amorphous InGaZnO4 of low density (5.53 g/cm³), O atom (bonded to 1 In, 1 Ga and 1 Zn; 3.86 Å from the defect) at interstitial H (charge -1; as H on metal; nearest metals Zn at 1.7 Å, In at 1.9 Å, Zn at 3.0 Å, Ga at 3.3 Å and Ga at 3.5 Å) / HSE06 on r2SCAN geometries (remark: such values missed their lab check; a learned potential made the glass; usually not the lowest form at this charge) / quadrupole coupling C_Q of ¹⁷O 5.36 MHz